Cs₂Ge₂Br₃I₃ [Cm] (biaxial ε∥ = -1.2%, (001) plane) was studied in PBEsol, where its calculated band gap equals 0.3 eV.